DFT results

| formula | case | functional | remark | result |
|---|---|---|---|---|
| polar o-ZrO₂ with 3.12% of the cations replaced by Ca and 1.56% of the O sites left vacant as compensation | coherently strained (111) film, -1% biaxial, disorder represented by one Zr₃₁CaO₆₃ quasirandom cell, single ferroelectric domain, 1-axis long, 3-axis parallel to the fluorite-referenced polarization | DFT-r2SCAN | not checked against measurements | piezoelectric strain coefficient d33,f of a clamped thin film, normal to the film plane -3.45 pm/V |
| polar orthorhombic (Pca21) Hf0.5Zr0.5O2 with Er on 6.25% of the cation sites and compensating vacancies on 1.56% of the O sites | (001) film at 0% biaxial strain, one quasi-random Hf15Zr15Er2O63 cell, single domain, axis 1 the long one and 3 along the polarization as counted from fluorite | DFT-PBEsol | not checked against measurements | piezoelectric strain coefficient d33,f of a clamped thin film, normal to the film plane -3.58 pm/V |
| polar o-ZrO₂ with 6.25% of the cations replaced by La and 1.56% of the O sites left vacant as compensation | coherently strained (001) film, -3% biaxial, disorder represented by one Zr₃₀La₂O₆₃ quasirandom cell, single ferroelectric domain, 1-axis long, 3-axis parallel to the fluorite-referenced polarization | DFT (LDA) | not checked against measurements; functionals disagree widely | piezoelectric strain coefficient d33,f of a clamped thin film, normal to the film plane -2.52 pm/V |
| w-GaN:Y with Y at 8.33% of cation sites | (0001)-oriented film at -1% biaxial strain, single Ga₄₄Y₄N₄₈ special quasirandom structure, monodomain | DFT-r2SCAN | the same calculation in r2SCAN+rVV10 missed its lab check | piezoelectric strain coefficient d33,f of a clamped thin film, normal to the film plane 2.59 pm/V |
| polar orthorhombic (Pca21) ZrO2 with Ba on 3.12% of the cation sites and compensating vacancies on 1.56% of the O sites | (001) film at 0% biaxial strain, one quasi-random Zr31BaO63 cell, single domain, axis 1 the long one and 3 along the polarization as counted from fluorite | DFT-r2SCAN | not checked against measurements | piezoelectric strain coefficient d33,f of a clamped thin film, normal to the film plane -4.01 pm/V |
| wurtzite AlN with In on 8.33% of the cation sites | (0001) film at +2% biaxial strain, one quasi-random Al44In4N48 cell, single domain | DFT (LDA) | the same calculation in r2SCAN+rVV10 missed its lab check | piezoelectric strain coefficient d33,f of a clamped thin film, normal to the film plane 6.39 pm/V |
| La- and Ta-codoped o-HfO₂ (Pca2₁), La at 12.5% and Ta at 12.5% of the cation sublattice | cell and ions relaxed to zero stress, single Hf₂₄La₄Ta₄O₆₄ SQS cell, single-domain state, 1 along the long axis, 3 along P measured from the fluorite phase | DFT-PBEsol | not checked against measurements; the polar phase is strongly distorted | effective d33,f of a film clamped by its substrate, along c -9.81 pm/V |
| polar orthorhombic (Pca21) ZrO2 with Ce on 6.25% of the cation sites | (111) film at +1% biaxial strain, one quasi-random Zr30Ce2O64 cell, single domain, axis 1 the long one and 3 along the polarization as counted from fluorite | DFT-PBEsol | not checked against measurements | piezoelectric strain coefficient d33,f of a clamped thin film, normal to the film plane -2.01 pm/V |